C2 Hf1 Ta1 (P-3m1) was studied in DFT (PBEsol), where its formation energy per atom equals -0.40 eV per atom.
Ti2YN (P63/mmc) was studied in PET-OMat-S (machine-learned potential), where its formation energy per atom equals -0.78 eV per atom.
Within DFT (PBE), ordered In0.5Ga0.5N (P3m1) (remark: doubtful: it includes the strain energy of another functional's geometry) is found to have a formation energy per atom of -0.08 eV per atom.
Within PET-OMat-S (machine-learned potential), Al2 Ir1 Pt1 (P4/mmm) is found to have a formation energy per atom of -0.94 eV per atom.
Within WC, TiWRuC (P-6m2) (remark: doubtful: it includes the strain energy of another functional's geometry) is found to have a formation energy per atom of -0.38 eV per atom.
N1 W1 Zr1 (P3m1) was studied in WC, where its formation energy per atom equals -0.77 eV per atom.
Within PBE+D3, In2PN (P-4m2) is found to have a formation energy per atom of 0.01 eV per atom.
Ge1 Hf2 (I4/mcm) was studied in PET-OMAD-S (machine-learned potential), where its formation energy per atom equals -0.72 eV per atom.